Calculated properties

With DFT-PBEsol, we obtain for OsInO4 (P21/c) an electronic density of states near the Fermi level (within about 0.4 eV) of 0.593 states/eV per atom, a near-E_F spin polarization of -3.90 % and a largest atomic spin magnetic moment of 0.281 μB.
Calculations on μ-Nb7Co6 (+1% uniaxial strain parallel to [1-100]) with DFT-r2SCAN yield an electronic density of states near the Fermi level (within about 0.4 eV) of 1.008 states/eV per atom, a strain energy E_s of 1.161 meV per atom and a tension-positive uniaxial stress of 3.018 GPa.